Calculated properties

MnAl2Ga (P42/mnm); LDA (remark: doubtful: it includes the strain energy of another functional's geometry); E_mix (ref. MnGa3 and MnAl3, both P42/mnm) -20.73 meV/atom